At the PBE+D3 level, ordered ZnSe0.25Te0.75 (space group I-42m) shows a harmonic mean of the directional hole effective masses of 0.191 m_0.

At the DFT-PBEsol level, GaAl5P2Sb4 (space group Cm) (+4.5% strain along [010], no Poisson relaxation) shows a harmonic mean of the directional hole effective masses of 0.191 m_0, an E_strain of 16.62 meV/atom and a uniaxial stress (tension positive) of 4.415 GPa.

At the DFT-PBEsol level, ZnGaAlO4 (space group Imma) ((001) biaxial strain, ε = +1%) (remark: doubtful) shows a harmonic mean of the directional hole effective masses of 1.528 m_0.

According to SCAN, rhombohedral BaTiO3 (space group R3m) ((10-10) biaxial strain, ε = -0.8%) (remark: doubtful) has a harmonic mean of the directional hole effective masses of 1.281 m_0.

According to DFT-PBE, Cu2SrO2 (space group I41/amd) (remark: doubtful) has a harmonic mean of the directional hole effective masses of 0.789 m_0.

According to DFT-PBEsol, Cs5RbBr6 (space group P-3m1) (remark: doubtful) has a harmonic mean of the directional hole effective masses of 1.474 m_0.

At the LAK level, Pb2SnTiO6 (space group R3m) shows a harmonic mean of the directional hole effective masses of 0.903 m_0.

At the DFT-PBE level, SnPtS4 (space group P3m1) shows a harmonic mean of the directional hole effective masses of 1.087 m_0.

At the PBE+D3(BJ) level, InGaZnO4 (space group R3m) (-3% [11-20] uniaxial strain) shows a harmonic mean of the directional hole effective masses of 1.080 m_0.

According to DFT (LDA), BaHgF4 (space group R-3m) (remark: doubtful) has a harmonic mean of the directional hole effective masses of 2.434 m_0.

According to PBE+D4, ZnSiO3 (space group Cm) ((001) biaxial strain, ε = +1%) (remark: doubtful) has a harmonic mean of the directional hole effective masses of 1.460 m_0.

At the DFT-PBEsol level, ordered Sn0.5Si0.5O2 (space group P-6m2) (lattice parameters set to GeSiO4 values) (remark: doubtful) shows a harmonic mean of the directional hole effective masses of 6.429 m_0.

At the PBE+D3(BJ) level, AgAlS2 (space group P3m1) shows a harmonic mean of the directional hole effective masses of 0.746 m_0.

According to DFT-PBEsol, ZnN2O6 (space group Pa-3) has a harmonic mean of the directional hole effective masses of 3.451 m_0.

According to DFT-PBE, Cs2Pb2Cl3I3 (space group P-4m2) has a harmonic mean of the directional hole effective masses of 0.267 m_0.

According to DFT-PBEsol, Cs2PbO3 (space group Cmc2_1) (2 GPa) (remark: doubtful) has a harmonic mean of the directional hole effective masses of 2.702 m_0.